DFT results

RPBE ΔSCF on r2SCAN+rVV10 geometries run on clean W(110) surface, surface W atom (bonded to 10 W, and to N and Si of the adsorbate; 0.1 Å above the adsorbate-free surface's top heavy atom) beside reacted SiH3(NiPr2) (split into C6H16NSi (on W) and H (on W)), adsorbate coverage of 0.88 per nm² (remark: its lab check passed, but had no case like this; other products may be lower) finished: W 4f7/2 binding energy (referenced to the Fermi level, calibrated to one measured line) = 31.29 eV, tungsten 4f7/2 core-electron binding energy shift (ΔCEBE) from the same level in the substrate = -0.10 eV